First-principles data

Q: What does PBEsol ΔSCF on r2SCAN+rVV10 geometries give for a surface Zr atom (bonded to 6 O, and to O of the adsorbate; 1.3 Å below the adsorbate-free surface's top heavy atom) beside intact adsorbed H2O2 on monoclinic ZrO₂(1̄11) hydroxylated to 4.5 bridged OH groups/nm² (coverage 0.75 per nm²) (remark: its lab check passed, but had no case like this; at best metastable, as a reacted form is lower; a bond of the surface opens; less sure for a transition metal in a compound)?
A: The Zr 3d5/2 relative binding energy (substrate line set to zero) is 0.29 eV.